Calculated properties

compound  space group  system  theory  remark  result
Zr2CoNiPb2  P-4m2  -  r2SCAN+rVV10  -  V/N 20 Å³ per atom
Ba2UZnO6  Fm-3m  +4.5% biaxial strain in the (001) plane, other dimensions held  SevenNet-0 (machine-learned potential)  -  strain energy 36.56 meV per atom; mean in-plane normal stress in the tension-positive convention 7.058 GPa
Cd₄OS₃  Pmn2₁, orthorhombic  +1.5% uniaxial strain parallel to [100]  HSE06  -  V/N 23 Å³ per atom
Cd₄La₃LuPd₈ intermetallic  R3̄m, rhombohedral  -  PET-OMat-S (machine-learned potential)  -  heat of formation -0.7 eV atom⁻¹
Cr2Mn3Al  P4/mmm  +0.75% biaxial strain in the (100) plane  TM  -  V/N 11 Å³ per atom
SnSc₂Se₂Te₂  C2, monoclinic  ordered, space group C2  revTPSS  doubtful: it includes the strain energy of another functional's geometry  configurational energy (Imm2 ordering taken as zero) -8.009 meV per atom
palladium silver copper sulfide PdAgCuS₄  Imma, orthorhombic  -  MS-B86bl  doubtful: the average over energy may be far from the value at the Fermi level itself, and can even change the other way  DOS within ~0.4 eV of E_F 0.425 states/eV per atom
Cu4Al  P213  +3% biaxial strain in the (001) plane, other dimensions held  PBEsol  doubtful  DOS within ~0.4 eV of E_F 0.309 states/eV per atom; strain energy 18.60 meV per atom
gold silicide Au₆Si  R3̄m, rhombohedral  -  r2SCAN  -  calculated density 16.54 g/cm³; ⟨d_NN⟩ 2.711 angstrom; lattice parameter a 4.645 angstrom; lattice constant c 19.51 angstrom; Au-site bond distance averaged over the first neighbor shell 2.970 angstrom
Mg₂ZrSiO₆  R3, rhombohedral  -  PBEsol  -  heat of formation -3.0 eV atom⁻¹
Heusler TiCo₂Al  -  +1% uniaxial strain parallel to [001]  r2SCAN  -  V/N 12 Å³ per atom
HfZr2PdNi3Sb4  Pm  -1.6% biaxial strain in the (001) plane  PET-OMat-S (machine-learned potential)  -  V/N 19 Å³ per atom